DFT results

amorphous Ga-Zn-O with Ga:Zn = 5:1, Ga atom (with a share of the trapped electrons; neighbours O at 1.85, 1.90 and 1.94 Å; nearest metal Ga at 2.41 Å; 1.57 Å from the defect) at an O vacancy (charge 0; the missing O was bonded to 2 Ga and 1 Zn; nearest metals Ga at 1.4 Å, Ga at 1.6 Å, Zn at 2.3 Å, Ga at 2.8 Å and Ga at 3.2 Å) / r2SCAN ΔSCF (remark: not checked against measurements; a learned potential made the glass) / Ga 2p binding energy relative to the average for gallium in the defect-free film -0.40 eV
3C-gallium monophosphide, Ag$_{Ga}$, charge -2, atom: Ga with 4 P at 2.30 to 2.38 Å, 3.8 Å from the defect / HSE06 ΔSCF on r2SCAN geometries (remark: such values missed their lab check, which had only other elements; one k-point can split like atoms by about 0.3 eV) / Ga 2p XPS chemical shift relative to the defect-free host -0.70 eV
amorphous indium gallium zinc oxide with an atomic ratio of In:Ga:Zn = 1:2:1, Ga atom (with a share of the trapped electrons; neighbours O at 1.85, 1.90 and 1.93 Å; nearest metal Ga at 2.48 Å; 1.8 Å from the defect) at an O vacancy (charge 0; the missing O was bonded to 1 In and 2 Ga; nearest metals Ga at 1.5 Å, Ga at 1.8 Å, In at 2.9 Å, In at 2.9 Å and Zn at 3.2 Å) / HSE06 ΔSCF on r2SCAN geometries (remark: not checked against measurements; a learned potential made the glass) / Ga 2p binding energy relative to the average for gallium in the defect-free film -0.50 eV
amorphous indium gallium zinc oxide with an atomic ratio of In:Ga:Zn = 2:3:1, Ga atom (neighbours O at 1.88, 1.92 and 1.95 Å; H at 1.51 Å; nearest metal Ga at 3.05 Å; 1.51 Å from the defect) at an O vacancy holding one H (charge -1; as H on metal; the missing O was bonded to 2 In and 2 Ga; nearest metals In at 1.6 Å, In at 2.1 Å, Ga at 2.2 Å, Ga at 2.3 Å and Zn at 3.4 Å) / HSE06 ΔSCF on r2SCAN geometries (remark: not checked against measurements; a learned potential made the glass; metals trap two of the electrons, and in HSE06 such forms are almost never as stable as charge +1; without the cell's charged background, about 0.2 eV higher per unit of positive charge) / Ga 2p binding energy relative to the average for gallium in the defect-free film 0.07 eV